Calculated properties

monoclinic W2ReS6 [No. 8], two-dimensional (2D) nanosheet, 2L
functional: r2SCAN+D3(BJ)
average nearest-neighbor distance: 2.391 Å
geometric thickness (center to center of the outermost atoms): 9.249 Å
average layer-to-layer distance: 6.141 Å

rhombohedral Na4BaAs2 (10-11) surface [No. 166], 12.8 Å slab
functional: HSEsol
ionisation energy: 2.25 eV

tetragonal SrGaAlSe4 [No. 125]
functional: DFT-LDA
relative permittivity ε_r (electronic contribution, averaged over directions): 6.173
orientationally averaged refractive index in the long-wavelength limit: 2.485

monoclinic NiCu2Sn4 [No. 12]
functional: DFT-LDA
remark: doubtful: it includes the strain energy of another functional's geometry
E_f: -0.12 eV/atom

orthorhombic RbBeF3 [No. 19], neutral H interstitial (H(i)), 40-atom host supercell, chemical potentials taken from the elemental phases
functional: r2SCAN+rVV10
formation energy: 2.39 eV

trigonal Al2C [No. 164]
functional: HSE06 hybrid DFT
remark: doubtful: it includes the strain energy of another functional's geometry
E_f: -0.06 eV/atom

monoclinic Hf2TiTaS2Te5Se [No. 6]
functional: TPSS
electronic density of states near the Fermi level (within about 0.4 eV): 0.437 states/eV per atom

monoclinic Sr2Pd2In3 [No. 12], Cd incorporated on the In sublattice (Cd(In)) (4-fold site), substitution level 1/12
functional: r2SCAN+SOC
electronic density of states near the Fermi level (within about 0.4 eV): 0.479 states/eV per atom

MgFeIr2 [Fm-3m]
functional: rVV10
K_0: 187 GPa

HfZrTaTe4Se2 [Cm]
functional: r2SCAN+D3(BJ)
avg. distance from Te to its 3 NNs: 2.861 Å
avg. distance from Se to its 3 NNs: 2.642 Å

orthorhombic Mg2Rh (110) surface [No. 63], 12.4 Å slab
functional: HISS
calculated energy gap: 0.00 eV

cubic Mn2IrAl [No. 216]
functional: DFT (PBEsol)
remark: doubtful
V/N: 12.5 A^3/atom

monoclinic In2AlSb3 (010) surface [No. 8], 11.5 Å slab
functional: HSE12s+SOC
remark: doubtful: it includes the strain energy of another functional's geometry
surface energy γ: 0.32 J/m²

YWN3 [Pm], O substituting for N (site 2 of 3), 1 in 21
functional: HSE06 hybrid DFT
calculated largest energy gap near the Fermi level: 0.990 eV
calculated electronic gap between occupied and empty levels: 0.000 eV

MnFe2Ni [I4/mmm], (100) surface, 5.2 Å film
functional: HSE06 hybrid DFT
calculated energy gap: 0.00 eV

tetragonal WCu4Al3 (110) surface [No. 123], 3.9 Å slab
functional: DFT (PBEsol)
E_vac − E_F: 4.46 eV